{"formula": "Ba2RuCdO6", "sg": "Fm-3m", "case": "on the lattice of Ba2RuZnO6", "xc": "LAK", "net magnetic moment [μB per atom]": 0.20}